Calculated properties

r2SCAN meta-GGA predicts that ZnCrO₄ (C2/m) has a mean Bader basin volume (Zn) of 8.7 Å³, a mean Bader basin volume (Cr) of 7.2 Å³ and a mean Bader basin volume (O) of 14.4 Å³.